Simulation summary

## CrFeMnSb (F-43m)
DFT-r2SCAN results
optical absorption per unit volume of a small spherical particle in water between 400 and 700 nm: 9.3 μm²/μm³
optical absorption per unit volume of a small spherical particle in water between 700 and 1350 nm: 3.0 μm²/μm³

## AlHf6Sn2 (P-62m)
DFT-r2SCAN results
optical absorption per unit volume of a small spherical particle in water between 400 and 700 nm: 16 μm²/μm³
optical absorption per unit volume of a small spherical particle in water between 700 and 1350 nm: 4.0 μm²/μm³

## Ba4I3P (Cmmm)
r2SCAN+rVV10 results
optical absorption per unit volume of a small spherical particle in water between 400 and 700 nm: 9.6 μm²/μm³
optical absorption per unit volume of a small spherical particle in water between 700 and 1350 nm: 31 μm²/μm³

## Ga2Rh8V (C2/m)
DFT-r2SCAN results
optical absorption per unit volume of a small spherical particle in water between 400 and 700 nm: 8.1 μm²/μm³
optical absorption per unit volume of a small spherical particle in water between 700 and 1350 nm: 2.2 μm²/μm³

## Ag4BaGe (Cmcm)
DFT-r2SCAN results
optical absorption per unit volume of a small spherical particle in water between 400 and 700 nm: 23 μm²/μm³
optical absorption per unit volume of a small spherical particle in water between 700 and 1350 nm: 5.1 μm²/μm³

## EuSnP (P4/nmm)
r2SCAN+rVV10 results
optical absorption per unit volume of a small spherical particle in water between 400 and 700 nm: 23 μm²/μm³
optical absorption per unit volume of a small spherical particle in water between 700 and 1350 nm: 7.7 μm²/μm³

## GaSnZn4 (F-43m)
DFT-r2SCAN results
optical absorption per unit volume of a small spherical particle in water between 400 and 700 nm: 2.9 μm²/μm³
optical absorption per unit volume of a small spherical particle in water between 700 and 1350 nm: 0.76 μm²/μm³

## Sc2Ir5B4 (Fmmm)
DFT-r2SCAN results
optical absorption per unit volume of a small spherical particle in water between 400 and 700 nm: 12 μm²/μm³
optical absorption per unit volume of a small spherical particle in water between 700 and 1350 nm: 4.1 μm²/μm³

## AuGe2LaRh (P4/nmm)
DFT-r2SCAN results
optical absorption per unit volume of a small spherical particle in water between 400 and 700 nm: 21 μm²/μm³
optical absorption per unit volume of a small spherical particle in water between 700 and 1350 nm: 7.0 μm²/μm³

## Bi2Ca2SSc2 (I4/mmm)
r2SCAN+rVV10 results
optical absorption per unit volume of a small spherical particle in water between 400 and 700 nm: 12 μm²/μm³
optical absorption per unit volume of a small spherical particle in water between 700 and 1350 nm: 8.0 μm²/μm³

## B2Rh6Si (Immm)
DFT-r2SCAN results
optical absorption per unit volume of a small spherical particle in water between 400 and 700 nm: 12 μm²/μm³
optical absorption per unit volume of a small spherical particle in water between 700 and 1350 nm: 4.3 μm²/μm³

## CaSi4Y (I-4m2)
DFT-r2SCAN results
optical absorption per unit volume of a small spherical particle in water between 400 and 700 nm: 17 μm²/μm³
optical absorption per unit volume of a small spherical particle in water between 700 and 1350 nm: 5.0 μm²/μm³